Relaxed structures from a DFT study of Ga on Al's site next to interstitial Cu in Al2O3 (R-3c)

They can include metastable forms, forms that only their symmetry keeps from distorting, and reference structures, such as a clean host or a free molecule. Many lattices were held, and may come from another functional. Learned potentials proposed many of the starting structures, and made any amorphous part.

A supercell with the defect (75 Al, 1 Cu, 1 Ga and 114 O atoms, charge +3, net moment 2 μB), relaxed in HSE06:
191
Lattice="4.7596 10.9917 -4.3321 7.1393 -9.6178 -4.3321 -11.8989 -1.374 -4.3321" pbc="T T T"
Al 0.038 -0.054 -11.121
Al -2.36 1.38 -10.941
Al 0.003 -2.766 -10.593
Al 2.385 1.38 -10.608
O -3.111 -2.873 -9.751
O 1.649 -2.853 -9.751
O 4.023 -1.263 -9.757
O 1.432 0.015 -9.753
O 4.018 1.259 -9.765
O 1.662 2.862 -9.754
O -3.11 5.356 -9.751
O -3.102 -5.387 -9.743
O -0.926 -4.113 -9.734
O -0.721 -1.234 -9.741
O -3.173 0.031 -9.729
O 6.211 0 -9.738
O -0.798 1.342 -9.747
O -3.136 2.757 -9.748
O -0.95 4.113 -9.74
Al -4.754 -5.49 -8.912
Al -0.007 -5.489 -8.893
Al -2.354 -1.471 -8.909
Al 2.392 -1.389 -8.911
Al 7.135 -1.386 -8.917
Al 4.737 2.749 -8.921
Al -4.851 2.782 -8.906
Al 0.073 2.817 -8.91
Al -2.378 6.893 -8.911
Cu -2.373 1.378 -8.655
Al 9.543 -0.033 -8.457
Al -4.734 -8.228 -8.445
Al -2.381 -4.146 -8.419
Al 2.374 -4.114 -8.416
Al -4.83 -0.067 -8.426
Al 0.093 -0.027 -8.416
Al 4.733 -0.018 -8.449
Al 2.396 4.138 -8.419
Al -2.399 4.218 -8.416
Al -4.751 8.236 -8.439
O 8.079 2.766 -7.673
O -3.862 -9.618 -7.567
O -1.661 -8.356 -7.586
O -6.412 -8.315 -7.644
O -4.034 -6.754 -7.571
O 0.725 -6.753 -7.584
O -6.202 -5.473 -7.587
O -1.458 -5.493 -7.574
O 3.301 -5.481 -7.583
O -4.024 -4.228 -7.579
O 0.724 -4.23 -7.575
O 5.491 -4.228 -7.586
O -6.408 -2.63 -7.589
O -1.648 -2.609 -7.578
O 3.111 -2.631 -7.586
O 7.87 -2.641 -7.581
O -3.805 -1.362 -7.584
O 0.926 -1.386 -7.578
O 5.687 -1.36 -7.582
O 10.454 -1.377 -7.572
O -6.421 -0.114 -7.573
O 3.088 -0.114 -7.598
O 7.914 -0.147 -7.585
O -1.614 -0.007 -7.569
O -3.955 1.41 -7.573
O 0.704 1.507 -7.587
O 5.392 1.489 -7.607
O 10.287 1.479 -7.644
O -6.193 2.736 -7.572
O -1.557 2.729 -7.571
O 3.281 2.761 -7.577
O -4.034 3.98 -7.587
O 0.701 4.001 -7.578
O 5.491 4.001 -7.568
O -6.406 5.597 -7.58
O -1.645 5.62 -7.577
O 3.108 5.608 -7.574
O -3.831 6.859 -7.596
O 0.922 6.864 -7.576
O -6.396 8.107 -7.59
O -1.657 8.134 -7.584
O -4.044 9.727 -7.587
Ga 7.076 1.367 -6.853
Al -7.112 -6.814 -6.789
Al -2.391 9.619 -6.752
Al -2.377 -6.866 -6.741
Al 2.365 -6.849 -6.747
Al -4.771 -2.756 -6.738
Al 0.008 -2.754 -6.725
Al 9.521 -2.755 -6.741
Al 4.76 -2.739 -6.747
Al -7.147 1.368 -6.726
Al 2.391 1.37 -6.738
Al -4.761 5.51 -6.737
Al 0.001 5.509 -6.725
Al 4.758 5.498 -6.74
Al -2.38 1.374 -6.376
Al 2.354 -9.623 -6.254
Al -4.747 -5.484 -6.259
Al -0.006 -5.488 -6.253
Al 4.77 -5.467 -6.255
Al -7.141 -1.377 -6.256
Al 2.382 -1.374 -6.257
Al 7.14 -1.401 -6.266
Al 4.731 2.76 -6.254
Al -2.381 6.873 -6.259
Al 2.38 6.859 -6.253
Al 7.132 6.876 -6.273
Al -2.405 -1.427 -6.207
Al -9.51 2.748 -6.249
Al -4.794 2.796 -6.206
Al 0.057 2.755 -6.208
O 3.829 -6.85 -5.453
O 4.025 -9.745 -5.441
O 1.639 -8.127 -5.411
O 6.426 -8.13 -5.445
O -0.926 -6.862 -5.414
O -3.115 -5.616 -5.402
O 1.648 -5.598 -5.413
O 6.423 -5.601 -5.418
O -5.494 -4.015 -5.417
O -0.735 -4 -5.415
O 4.032 -4.003 -5.413
O -8.061 -2.751 -5.423
O -3.315 -2.769 -5.409
O 1.451 -2.739 -5.414
O 6.216 -2.749 -5.42
O -10.244 -1.491 -5.413
O -5.482 -1.489 -5.425
O -0.74 -1.462 -5.429
O 4.03 -1.484 -5.424
O -7.858 0.113 -5.413
O 1.648 0.118 -5.428
O 6.434 0.093 -5.392
O -10.435 1.372 -5.411
O -5.656 1.371 -5.428
O 3.841 1.37 -5.417
O -7.855 2.637 -5.413
O 1.674 2.636 -5.407
O 6.412 2.63 -5.382
O -0.744 4.215 -5.428
O 4.038 4.238 -5.4
O -5.5 4.256 -5.408
O -3.307 5.493 -5.428
O 1.453 5.484 -5.415
O 6.212 5.508 -5.42
O -0.732 6.749 -5.414
O 4.03 6.753 -5.413
O 1.653 8.346 -5.419
O 6.417 8.351 -5.423
O 3.843 9.602 -5.417
O -3.092 0.078 -5.345
O -0.902 1.406 -5.345
O -3.146 2.64 -5.346
Al 4.759 -8.236 -4.757
Al -2.382 -4.13 -4.561
Al 2.381 -4.105 -4.582
Al -9.509 -0.007 -4.583
Al -4.781 -0.015 -4.552
Al 0.023 -0.011 -4.552
Al 4.735 -0.013 -4.573
Al -2.383 4.149 -4.552
Al 2.387 4.125 -4.558
Al 4.772 8.23 -4.583
Al 2.352 -6.84 -4.123
Al -4.764 -2.757 -4.083
Al 0 -2.757 -4.085
Al 4.763 -2.738 -4.104
Al -7.149 1.38 -4.085
Al 2.388 1.376 -4.083
Al 0.008 5.495 -4.084
Al 4.74 5.507 -4.085
Al -2.379 1.375 -3.907
O 0.929 -4.128 -3.253
O -1.652 -2.865 -3.256
O 3.116 -2.867 -3.252
O 0.731 -1.268 -3.254
O -6.223 0.002 -3.253
O 3.303 -0.004 -3.252
O 0.929 4.12 -3.253
O 3.121 -5.401 -3.237
O -4.043 -1.269 -3.247
O -1.448 -0.013 -3.217
O -4.046 1.259 -3.217
O 0.74 1.255 -3.247
O -1.644 2.876 -3.22
O 3.114 2.861 -3.243
O 3.112 5.382 -3.24
Al -2.389 -1.401 -2.415
Al 2.385 -1.379 -2.416
Al 0.026 2.753 -2.411
Al 0.018 -0.019 -1.922
